We ran r2SCAN-D4//ωB97X-D3(BJ) on dissociative ionization of gaseous SiHF$_{2}$Br into SiHFBr + F⁺ + 2 e⁻ by electron impact (remark: not checked against measurements) and found that its thermochemical reaction threshold ΔE(0 K) is 24.11 eV.
We ran ωB97M-V//ωB97X-D3(BJ) on the gas-phase dissociative electron attachment e⁻ + Mo(O)EtCl → MoOCl + C2H5⁻ (remark: not checked against measurements; a ground state's spin is unsure) and found that its thermochemical reaction threshold ΔE(0 K) is 2.91 eV.
We ran PBE0-D3(BJ)//ωB97X-D3(BJ) on the gas-phase dissociative electron attachment e⁻ + WF2Cl3 → WF2Cl2 + Cl⁻ (remark: not checked against measurements) and found that its thermochemical reaction threshold ΔE(0 K) is -0.13 eV.
We ran PBE0-D3(BJ)//ωB97X-D3(BJ) on the gas-phase electron–SbOF$_{3}$ collision process yielding the SbF$_{3}$⁺ fragment ion, a neutral O atom and 2 free electrons (remark: not checked against measurements) and found that its thermochemical reaction threshold ΔE(0 K) is 13.69 eV.
We ran ωB97M-V//ωB97X-D3(BJ) on the gas-phase dissociative electron attachment e⁻ + RuOBr4 → RuOBr3⁻ + Br (remark: not checked against measurements; unsure, as CCSD(T) disagrees) and found that its thermochemical reaction threshold ΔE(0 K) is -3.16 eV.
When the gas-phase electron–InCl$_{2}$I collision process yielding the InCl$_{2}$⁺ fragment ion, a neutral I atom and 2 free electrons is calculated with CCSD(T)//ωB97X-D3(BJ) (remark: not checked against measurements), the thermochemical reaction threshold ΔE(0 K) is 10.73 eV.
We ran PBE0-D3(BJ)//ωB97X-D3(BJ) on the gas-phase dissociative electron attachment e⁻ + AlCl3(NMe3) → AlCl2(NMe3) + Cl⁻ (remark: not checked against measurements) and found that its thermochemical reaction threshold ΔE(0 K) is 1.74 eV.
We ran B2GP-PLYP-D3(BJ)//ωB97X-D3(BJ) on the gas-phase dissociative ionization e⁻ + CuCp(NH3) → CuCp + NH3⁺ + 2 e⁻ (remark: not checked against measurements) and found that its thermochemical reaction threshold ΔE(0 K) is 11.56 eV.